DFT results

Compound	Symmetry	Case	Functional	Remark	Result	lab value
HfS3 (hafnium trisulfide)	P21/m	+3% uniaxial strain along [010]	r2SCAN+D3(BJ)	without LO-TO splitting	highest zone-center phonon 535 cm-1	unstrained HfS3 (P21/m): highest zone-centre phonon = 527 cm⁻¹ (298 K, Ag mode, Raman)
Fe3Al2Pb	P-3m1	-	WC	-	formation energy 0.1 eV/atom	-
Ca4As2BrI	R-3m	+3% shear strain between [11-20] and [1-100]	HSE	-	calculated smallest direct gap 2.346 eV	-
Li4AuI2Cl	P2/m	-	HISS	-	calculated smallest direct gap 2.514 eV	-
LiIBr2	P63/mmc	-1% uniaxial strain along [1-100]	r²SCAN	-	mean transverse strain 0.215 %	-
Zr2GeTiO8	I-4	-	r2SCAN+rVV10	-	formation energy -3.2 eV/atom	-
Ti2V2CN3	Imm2	-	PET-OMat-S (machine-learned potential)	-	volume 9 Å³/atom	-
Mg2In2S3Te2	P-3m1	-	MACE-MPA-0+D3(BJ) (machine-learned potential)	-	volume 26 Å³/atom	-
Na2ZnSiTe4	I-4	-	HSE	-	formation energy -0.6 eV/atom	-
Ag5Sn	C2	-3% biaxial strain in the (100) plane, other dimensions held	GGA-PBEsol	-	density of states within about 0.2 eV of the Fermi level 0.262 states/eV per atom; energy relative to the unstrained cell 25.51 meV/atom; mean in-plane stress, positive in tension -8.482 GPa	-
TaZr2C3	P4/nmm	-	GGA-PBEsol	-	density of states within about 0.4 eV of the Fermi level 0.239 states/eV per atom	-
CoSi2N2S2	C2/m	at 2 GPa	N12	-	largest spin moment on one atom 0.927 μB	-